ZnScInO4 (space group R3m), ε_biax = -2% in the (0001) plane / PBEsol / electron band mass 0.27 m_e